{"compound": "zinc-blende ZnTe", "system": "(V_{Zn} + V_{Zn}) complex, most stable configuration of each charge state", "method": "DD-r²SCAN", "remark": "the pair may not be bound; not checked against measurements", "lowest principal elastic dipole moment at charge -4 and EF = Ev (positive sign: defect expands the lattice) [eV]": -8.7, "P2 (principal elastic dipole components ordered P1 ≤ P2 ≤ P3, positive = expansive), q = -4, EF = E_VBM [eV]": -7.7, "largest elastic dipole eigenvalue at charge -4, Fermi energy at the valence-band maximum (positive if the lattice expands) [eV]": -7.5}
{"compound": "Be interstitial in a-Ta40W35Si25", "system": "relaxation started from the biggest holes in the network, averaged over sites", "method": "RPBE on r²SCAN geometries", "remark": "the same calculation in r2SCAN missed its lab check; a learned potential made the glass; the glass settled further at some sites; single hops understate the barrier to diffusion", "minimum migration energy for one hop [eV]": 1.36, "E_sol at the TS of the minimum-barrier hop (vs. bulk Be) [eV]": 1.26}